Simulation summary

We ran DD-r2SCAN on Cu on Si's site in Si2N2O (Cmc21) (net spin 3 μB at charge 0 and 2 μB at charge -1) (remark: such values missed their lab check) and found that its vertical emission energy for radiative capture of an electron by the defect in charge state 0 is 4.90 eV, its optical ionization energy (vertical) for electron detrapping from charge -1 is 6.97 eV, its vertical transition energy for radiative hole capture, initial charge state -1 is 1.08 eV and its vertical optical ionization energy, hole to the valence band, initial charge state 0 is 3.15 eV.
We ran HISS on a Tc-for-Si substitution in quartz (O2Si) (#154) (net spin 3 μB at charge 0 and 4 μB at charge -1) (remark: such values missed their lab check) and found that its vertical emission energy for radiative capture of an electron by the defect in charge state 0 is 1.86 eV, its optical ionization energy (vertical) for electron detrapping from charge -1 is 5.27 eV, its vertical transition energy for radiative hole capture, initial charge state -1 is 3.70 eV and its vertical optical ionization energy, hole to the valence band, initial charge state 0 is 7.11 eV.
When a B-for-C substitution in 3C-CSi (#216) (net spin 2 μB at charge +1 and 1 μB at charge 0) is calculated with HISS (remark: such values missed their lab check), the vertical emission energy for radiative capture of an electron by the defect in charge state +1 is 1.92 eV and the vertical optical ionization energy, hole to the valence band, initial charge state +1 is 0.83 eV.
When B on C's site next to interstitial H in C (Fd-3m) (net spin 1 μB at charge -1 and 0 μB at charge -2) is calculated with DD-r2SCAN (remark: the pair isn't bound at some charges; such values missed their lab check), the vertical emission energy for radiative capture of an electron by the defect in charge state -1 is 0.21 eV, the optical ionization energy (vertical) for electron detrapping from charge -2 is 0.53 eV, the vertical transition energy for radiative hole capture, initial charge state -2 is 5.06 eV and the vertical optical ionization energy, hole to the valence band, initial charge state -1 is 5.38 eV.